Simulation summary

According to HSE06 hybrid DFT, the (101) surface of CaCu4Zn4 (space group I4/m) (3.8 Å film) has a calculated band gap of 0.00 eV. At the SevenNet-0 (machine-learned potential) level, K₂TiF₅ (space group Immm) (remark: without LO-TO splitting) shows a highest zone-center phonon frequency of 448 cm⁻¹. According to r2SCAN meta-GGA, a (001) film of CaIrO3 (about 10 Å thick, with Se for the outermost O) has a net magnetic moment of 0.10 μB per atom. At the SevenNet-l3i5 (machine-learned potential) level, a N_{O} center (next to 2 Zr) in Ba₃Zr₂TaO₉ (space group P3̄m1) (substitution level 1/18) shows a substitution energy of 2.41 eV.